Computed values

Formula  Symmetry  System  Theory  Remark  Result
first transition state (TS1) for aqueous Ge-Si scission in the SiGe model cluster Ge(OH)₃-SiH₃ by HF in the presence of H₃O⁺  -  3 further explicit waters, etchant at 1 mol/L, its parts already together, associative path; at this point: Ge-F forms and 2 H transfers  B3LYP-D4/C-PCM  -  length of the Ge–Si bond to the leaving group 2.388 Å; magnitude of the imaginary frequency ν‡ 170 cm-1; length of the forming Ge–F bond 2.287 Å; angle θ between the incipient bond and the bond to the leaving group (LG) 80 °
the reaction BH3* + Cl* → BH2* + HCl* on W(110)  -  -  rev-vdW-DF2  this method missed its lab check  Ea relative to separately adsorbed reactants 2.32 eV
a-InGaO (In:Ga = 1:2)  -  metal with a share of the trapped electrons at an O vacancy (charge 0)  LAK ΔSCF on r2SCAN geometries  not checked against measurements; a learned potential made the glass; some sites may ionize in a larger cell; some sites include a lasting rearrangement of the glass  mean Ga 2p core-level binding-energy shift over 38 Ga sites (relative to the Ga mean in the defect-free film) -0.40 eV; lowest shift in Ga 2p core-electron binding energy (ΔCEBE) among 38 gallium sites, measured from the gallium mean in the defect-free film -1.15 eV; Ga 2p binding energy minus its mean over Ga atoms in the defect-free film, highest of 38 sites where the atom in question is Ga 0.17 eV; intersite spread in the chemical shift of the Ga 2p photoelectron binding energy (1σ, restricted to the 38 sites where that atom is Ga) 0.28 eV; site-averaged Ga 2p CLS in 3-fold oxygen coordination (32 sites, site BE minus mean Ga BE in the defect-free film) -0.40 eV; site-averaged Ga 2p CLS in 4-fold oxygen coordination (6 sites, site BE minus mean Ga BE in the defect-free film) -0.38 eV
a Si dangling bond (backed by three Si) near the interface of HfSiO4 on Si(001)  -  0.5 Å into the Si from interface 2, the lower (001) face of Si against HfSiO4, total charge 0, reaction: Si-Cl + H2O → Si-OH + HCl  HISS  one path at one site in one model; not checked against measurements  energy change of the reaction (products minus reactants) 1.38 eV
4H-SiC(0001), with one OH on each top Si atom  -  reaction O-H* + InMe3 → O-InMe2* + CH4 (first ligand exchange), simulation cell of area 0.98 nm²  HSE06-D3(BJ)//r2SCAN+rVV10  r2SCAN+rVV10 missed its lab check on barriers; on the hexagonally stacked one of this polytype's two terraces  forward barrier from the adsorbed state 0.63 eV; ETS relative to the separated reactants -0.08 eV; reverse activation barrier Ea,r with respect to the adsorbed products 1.78 eV; overall activation energy (maximum energy increase from any state to any later state, including desorption) 0.63 eV
gaseous WCp(CO)2(NO)  -  name: dicarbonyl(cyclopentadienyl)(nitrosyl)tungsten  G0W0@ωB97X-D3(BJ)//ωB97X-D3(BJ)  not checked against measurements  negative of the energy of occupied level 19 relative to vacuum, counted from the highest, degenerate levels grouped 23.4 eV; negative of the energy of occupied level 20 relative to vacuum, counted from the highest, degenerate levels grouped 27.8 eV; negative of the energy of occupied level 21 relative to vacuum, counted from the highest, degenerate levels grouped 34.0 eV; negative of the energy of occupied level 22 relative to vacuum, counted from the highest, degenerate levels grouped 34.7 eV
a-GaZnO (Ga:Zn = 1:2)  -  Zn atom (bonded to 5 O; 3.80 Å from the defect) at interstitial H (charge -1; as H on metal; nearest metals Zn at 1.6 Å, Zn at 2.0 Å, Zn at 2.4 Å, Ga at 2.5 Å and Ga at 2.9 Å)  r2SCAN  such values missed their lab check; a learned potential made the glass; usually not the lowest form at this charge; includes a lasting rearrangement of the glass  ⁶⁷Zn C_Q -9.1 MHz; asymmetry parameter of the nuclear quadrupole interaction 0.33
Al7BN8  Cm  Li on Al's site, an ordered alloy, on the 4b site with 4 N neighbours at a mean 1.90 Å  DD-RSH-CAM  this charge state isn't settled  dNN(Li–N) at q = -2 1.94 Å; Li dopant offset from the lattice site at q = -2 0.09 Å
gas-phase dissociative electron attachment e⁻ + Hf(OMe)4(py) → Hf(OMe)4⁻ + pyridine  -  py: pyridine  PBE0-D3(BJ)//ωB97X-D3(BJ)  not checked against measurements  Eth (thermochemical, 0 K) 1.32 eV
MoC (molybdenum carbide)  P-6m2  Ge diffusion by exchange with a vacancy, C-site species + V_C pair, chemical-potential range cut off by elemental precipitation or spontaneous vacancies, stability against other compounds not imposed  RPBE on r2SCAN geometries  the same calculation in r2SCAN missed its lab check; diffusion in real samples may be far faster  activation energy of diffusion with equilibrium vacancies, Mo-rich 3.88 eV; activation energy of diffusion with equilibrium vacancies, C-rich 4.25 eV
O interstitial in amorphous In-Ga-Zn-O (In:Ga:Zn = 1:1:2)  -  site whose q = 0 relaxed structure is a peroxide, cation distances 1.97 Å (Ga) and 2.05 Å (Ga) for one O, 1.92 Å (Ga) and 1.95 Å (Zn) for the other  HISS  a learned potential made the glass; not checked against measurements, and a related check on crystals missed; one site in one model; includes a lasting rearrangement of the glass  transition level (0/-2) below Ec 1.21 eV
the aqueous cleavage of the In-O bond of In(OH)F(H2O)-OIn(OH)2(H2O) (a cluster model of In2O3) by H2O2 (keeping its O-O bond)  -  3 further explicit waters, etchant at 1 mol/L, a path on which the metal first binds the new group  ωB97M-V/SMD//B3LYP-D4  this method missed its lab check; includes the metal's uptake of water; the metal may hold too few waters; forms with a further bridge, which can be much lower, were left out  G(reactant complex) − G(separated reactants) at 25 °C -60.5 kJ mol⁻¹; ΔG_TS1 relative to the sum of the isolated reactants (In–O bond making, T = 25 °C) -37.0 kJ mol⁻¹; ΔG of the intermediate vs. separated reactants (bond intact, new ligand other than H2O on the metal, 25 °C) -58.8 kJ mol⁻¹; free energy of the second transition state (In–O bond breaking) relative to the isolated reactants at 25 °C -15.0 kJ mol⁻¹; product-complex free energy at 25 °C, referenced to the free reactants -33.8 kJ mol⁻¹
(2×1)-reconstructed Ge(100) surface with each dimer atom capped by a single F  -  etch step (*Ge)2(*GeF)GeF + Br2(g) → (*Ge)2GeBrF + *GeBrF (Br2 breaking the Ge-Ge dimer bond), in-plane cell area of 1.28 nm²  r2SCAN+rVV10  -  ΔZPE_ads (before reaction) 0.01 eV; ZPE correction to ΔE_rxn (product relative to separated reactants) 0.02 eV
the reaction CH4* → CH3* + H* on Al-terminated γ-TiAl(110) precovered with 4.4 Al(CH3) per nm²  -  1.37 nm² cell  r2SCAN+rVV10//rev-vdW-DF2  not checked against measurements; the slab's lower magnetic state isn't used  energy change of the surface reaction, each species adsorbed on its own 0.63 eV
TaSi₂ (tantalum silicide)  P6₂22  freestanding 0.66-nm-thick (0001)-oriented thin film, 3-layer slab at 300 K, current in the [11-20] direction  r2SCAN  not checked against measurements  ballistic conductance per unit width G/W 6.46 G₀/nm; G_ballistic/A 0.763 ×10¹⁵ S/m²; ratio of ballistic conductance per cross-sectional area to that of the bulk 2.04; σ/σ_bulk in the constant relaxation time approximation with τ = τ_bulk 1.82
CaF₂ (calcium fluoride)  Fm-3m  (100) surface, fluorite-type structure, 16.3 Å slab, stepped termination in a 3.84 × 7.69 Å cell, F atom 2.47 Å below the outermost atom  r2SCAN  may depend on the slab's thickness  Bader charge -0.85 e; shortest fluorine-calcium distance 2.322 Å
am-Ga₂O₃  -  O vacancy (charge +2)  r2SCAN  not checked against measurements; a learned potential made the glass; without the cell's charged background, about 0.2 eV higher per unit of positive charge; with the core hole its sign may differ; some sites aren't minima in HSE06; some sites include a lasting rearrangement of the glass  average over 39 defect sites of the mean initial-state O 1s core-level binding-energy shift of O atoms within 4 Å of the defect, relative to the same atoms without the defect 0.25 eV; initial-state O 1s BE shift (avg. over O within 4 Å of the defect vs. same atoms without it, min. of 39 sites) -0.11 eV; initial-state O 1s binding energy shift (averaged over O atoms within 4 Å of the defect, relative to the same atoms in the defect-free structure, maximum of 39 sites) 0.64 eV
CH₂CCHCCH on the Sc/Si-terminated ScSi(010) surface (c < a < b setting)  -  -  RPBE//rev-vdW-DF2  the same calculation in rev-vdW-DF2 missed its lab check  ΔE_ads (negative for stable adsorption) -2.30 eV; energy of formation from CH₄(g) and H₂(g) 7.34 eV
protonolysis reaction AlH(CH₃O)(CH₃)(g) + CH₃OH(g) → AlH(CH₃O)₂(g) + CH₄(g)  -  -  transition-state theory with Eckart tunneling on r2SCAN-D4//ωB97X-D3(BJ)  the same calculation in ωB97M-V missed its lab check on rates; overstated, as the saddle lies below the reactants  base-10 logarithm of the limiting high-pressure rate constant k∞ in cm³ molecule⁻¹ s⁻¹ at 100 °C -10.4; base-10 logarithm of the limiting high-pressure rate constant k∞ in cm³ molecule⁻¹ s⁻¹ at 200 °C -11.3; base-10 logarithm of the limiting high-pressure rate constant k∞ in cm³ molecule⁻¹ s⁻¹ at 300 °C -11.8; base-10 logarithm of the limiting high-pressure rate constant k∞ in cm³ molecule⁻¹ s⁻¹ at 400 °C -12.1
the aqueous oxidation of the Si-P bond of SiH2(OH)-PH2 (a cluster model of phosphorus-doped silicon) by H2SO5  -  3 further explicit waters, etchant at 1 mol/L, its parts already together, multistep oxidation  PBE0-D3(BJ)/SMD//B3LYP-D4  this method missed its lab check; B3LYP-D4 and ωB97M-V disagree, so the saddle may be misplaced  overall free-energy barrier ΔG‡ (25 °C, largest climb from the reactants or any earlier minimum) 65.0 kJ mol⁻¹; common logarithm of the transition-state theory (TST) rate per bond per second with 1 molar pre-associated etchant at 25 °C 1.4
rearranged form of amorphous Al2O3 with OH, then modified (OH replaced by F: 5.4 per nm²)  -  recoil ejection of AlF from the surface, kick along the outward normal to the group AlF as a whole, which has 2 Al-O and 2 Al-F bonds to the surface and whose Al lies 1.39 Å below the highest atom, 1.11 nm² cell at 0 K, one trajectory after a recoil of 12.31 eV, the departing fragment being the kicked atoms with any ligands that hung on them, less any that have broken away  r2SCAN molecular dynamics  a learned potential made the glass  out-of-plane kinetic energy of the departing fragment at 7.52 fs 10.86 eV; out-of-plane kinetic energy of the departing fragment at 15.11 fs 8.76 eV; out-of-plane kinetic energy of the departing fragment at 24 fs 6.27 eV; out-of-plane kinetic energy of the departing fragment at 35.63 fs 3.37 eV; out-of-plane kinetic energy of the departing fragment at 51.49 fs 1.68 eV; out-of-plane kinetic energy of the departing fragment at 73.99 fs 0.67 eV
elementary step SiClN(CH₃)₂* → N(CH₃)₂* + SiCl* over Mo/Si-terminated MoSi₂(110) (tetragonal phase)  -  -  harmonic transition-state theory on optB88-vdW//rev-vdW-DF2  the same calculation in rev-vdW-DF2 missed its lab check on barriers  lg(k_fwd/s⁻¹) at 200 °C 4.5; lg(k_fwd/s⁻¹) at 300 °C 6.0; lg(k_fwd/s⁻¹) at 400 °C 7.1; log10 kb (s⁻¹ per site, unit coverages) at 300 °C 7.1
amorphous Ga-Zn oxide (Ga:Zn = 1:1)  -  O atom (bonded to 1 Ga and 3 Zn at 1.88 to 2.34 Å), defect-free, quenched sample 4  r2SCAN with semicore states  such values missed their lab check; a learned potential made the glass  ¹⁷O C_Q 2.55 MHz
pristine molybdenum (110) substrate  -  C atom (bonded to 3 H and C) of intact adsorbed HNEtMe, 0.89 nm⁻² coverage  r2SCAN ΔSCF on r2SCAN+rVV10 geometries  not checked against measurements  core-level C 1s binding-energy shift (relative to C bonded to 3 H and C in gaseous HNEtMe, after adding the adsorbate-free surface's work function) -0.94 eV; initial-state part of the C 1s shift (relative to C bonded to 3 H and C in gaseous HNEtMe, after adding the adsorbate-free surface's work function) 1.47 eV; final-state (screening) part of the C 1s shift (relative to C bonded to 3 H and C in gaseous HNEtMe, after adding the adsorbate-free surface's work function) -2.41 eV
rhombohedral YOF  R-3m  Se on O's site  r2SCAN with HSE06 band edges  such peaks were too low in GaN  luminescence band maximum for radiative capture of an electron by the defect with charge +2 1.47 eV
gaseous AlHEt  -  name: ethylhydridoaluminium  binary-encounter-Bethe (BEB) theory on Hartree-Fock orbitals with an ωB97M-V threshold  this method missed its lab check  σ_max (total electron-impact ionization) 9.78 Å²
Si  Fd-3m  Ir_Si at the 90° Shockley partial, Burgers vector 1/6⟨112⟩, line along ⟨110⟩, glide plane (111), core structure: glide set, with the single-period reconstruction, one defect per 15.4 Å of line  r2SCAN  not checked against measurements  Fermi level above the bulk VBM at which the defect at the core changes between charge states 0 and -1 0.21 eV; (+1/0) transition level above the bulk valence band maximum for the defect in bulk material 0.45 eV; (0/-1) transition level above the bulk valence band maximum for the defect in bulk material 0.76 eV
Ti6 cluster adsorbed on clean RuAl(110)  -  most stable configuration found, no reaction with the surface  PBEsol  the same calculation in r2SCAN+rVV10 missed its lab check  per-atom dissociation energy of the supported cluster into isolated adatoms -0.33 eV; energy to remove one atom from the cluster as an isolated adatom -0.39 eV; formation energy per atom relative to the bulk metal -0.42 eV; cohesive energy per atom of the adsorbed cluster, including its bonding to the surface, vs. free atoms (positive = bound) 6.25 eV; fragmentation energy into adsorbed clusters of 4 and 2 atoms -0.37 eV; fragmentation energy into adsorbed clusters of 3 and 3 atoms -0.58 eV
(Sr, W)-codoped t-ZrO₂ (P42/nmc) with dopants on 6.25% and 6.25% of cation sites, respectively  -  no applied stress, one SQS realization with cell contents Zr₂₈Sr₂W₂O₆₄  PBEsol  not checked against measurements  computed bandgap (counting any defect levels) 2.78 eV
gaseous ReO(NMe2)  -  name: (dimethylamido)oxorhenium  binary-encounter-Bethe (BEB) theory on G0W0 levels//ωB97X-D3(BJ)  not checked against measurements  kiz (Maxwellian, Te = 2 eV) 1e-15 m³/s; kiz (Maxwellian, Te = 3 eV) 5.8e-15 m³/s; kiz (Maxwellian, Te = 5 eV) 2.9e-14 m³/s; kiz (Maxwellian, Te = 10 eV) 1.2e-13 m³/s
a shorted capacitor of wurtzite Zn0.67Mg0.33O (0001) between Au(111) electrodes  -  8 cation planes thick, ordered alloy with zigzag chains of the rarer cation, fcc Au strained to fit the film, abrupt single-domain model, at the interface that the polarization points toward  r2SCAN+rVV10  not checked against measurements; an electrode reconstructed  areal density of Mg(film)–Au(electrode) contacts 3.7 per nm²; d_min(Mg_film–Au_electrode) 2.72 Å; average Mg(film)–Au(electrode) bond length 2.72 Å; areal density of Zn(film)–Au(electrode) contacts 22.0 per nm²; d_min(Zn_film–Au_electrode) 2.80 Å; average Zn(film)–Au(electrode) bond length 2.82 Å
tetragonal PbTiO₃(001) thin film (space group P4mm) with platinum (001) top and bottom electrodes shorted together  -  17 cation planes thick, ending in TiO2, fcc Pt strained to fit the film, abrupt single-domain model, with Al in place of all the outermost cations at its top interface, polarized toward the top interface, reached by spontaneous reversal from the opposite polarity  LDA on r2SCAN+rVV10 geometries  the same calculation in HSE06 missed its lab check; carriers spilled into the film in r2SCAN+rVV10, so barriers and fields reflect a pinned band edge, not the interface  Schottky barrier for electrons ΦBn (P away from the contact) 0.48 eV; n-type Schottky barrier with polarisation pointing towards the interface -0.14 eV; hole Schottky barrier height with polarization pointing away from the interface 1.11 eV; Schottky barrier for holes ΦBp (P toward the contact) 1.73 eV